Computed values

Task: estimate the DFT-r2SCAN result for cubic PuMgRuRh (space group F4̄3m).
Answer: colour CIELAB (L*) 78, colour CIELAB (a*) 1, colour CIELAB (b*) 4 and colour CIELAB (C*) 4

Task: estimate the DFT-r2SCAN result for TiTaRh (space group Cmcm).
Answer: colour CIELAB (L*) 81, colour CIELAB (a*) -1, colour CIELAB (b*) 4 and colour CIELAB (C*) 4

Q: What does DFT-r2SCAN give for TbRuGe (space group Pnma)?
A: The colour CIELAB (L*) is 73, the colour CIELAB (a*) is 4, the colour CIELAB (b*) is -1 and the colour CIELAB (C*) is 4.

Task: estimate the r2SCAN+rVV10 result for monoclinic La₆AsP₂Se₃ (space group C2/m).
Answer: colour CIELAB (L*) 55, colour CIELAB (a*) -10, colour CIELAB (b*) -9 and colour CIELAB (C*) 13

Task: estimate the DFT-r2SCAN result for tetragonal Ca₂Rh₅Ga₂Sn (space group P4/mbm).
Answer: colour CIELAB (L*) 78, colour CIELAB (a*) 2, colour CIELAB (b*) 8 and colour CIELAB (C*) 8

Q: What does r2SCAN+rVV10 give for orthorhombic Rh₂Se (space group Cmcm)?
A: The colour CIELAB (L*) is 80, the colour CIELAB (a*) is 1, the colour CIELAB (b*) is -3 and the colour CIELAB (C*) is 4.

Q: What does DFT-r2SCAN give for tetragonal BaRu₄Ge₄ (space group I4/m)?
A: The colour CIELAB (L*) is 75, the colour CIELAB (a*) is 3, the colour CIELAB (b*) is 1 and the colour CIELAB (C*) is 3.

Q: What does DFT-r2SCAN give for LaRh5Ge2 (space group Immm)?
A: The colour CIELAB (L*) is 80, the colour CIELAB (a*) is 1, the colour CIELAB (b*) is 1 and the colour CIELAB (C*) is 1.

Task: estimate the r2SCAN+rVV10 result for monoclinic K₃PtP₂ (space group C2/c).
Answer: colour CIELAB (L*) 57, colour CIELAB (a*) 3, colour CIELAB (b*) 1 and colour CIELAB (C*) 3

Q: What does r2SCAN+rVV10 give for Ca3MgN2 (space group C2/m)?
A: The colour CIELAB (L*) is 53, the colour CIELAB (a*) is -5, the colour CIELAB (b*) is -7 and the colour CIELAB (C*) is 9.

Task: estimate the DFT-r2SCAN result for NbFe2Pt (space group P4/mmm).
Answer: colour CIELAB (L*) 83, colour CIELAB (a*) -1, colour CIELAB (b*) 1 and colour CIELAB (C*) 1

Q: What does DFT-r2SCAN give for rhombohedral Mg₂BiSe (space group R3̄m)?
A: The colour CIELAB (L*) is 72, the colour CIELAB (a*) is -3, the colour CIELAB (b*) is 16 and the colour CIELAB (C*) is 16.